Within PBE0@PBE, a sheet of NaGeI3 (P21/m) (1 layer) is found to have a VBM depth below vacuum of 6.91 eV.

Within revPBE, the (100) surface of ZrO2 (P42/nmc) (7.2 Å film) is found to have a VBM depth below vacuum of 5.86 eV.

Within AM05, the (11-20) surface of In2Ga2AlAs5 (R3m) (8.3 Å film) is found to have a VBM depth below vacuum of 4.92 eV.

An isolated sheet of GaIn3TeSe3 (Cm, monoclinic) (layer count 2) was studied in optB88-vdW (remark: doubtful), where its VBM depth below vacuum equals 5.84 eV.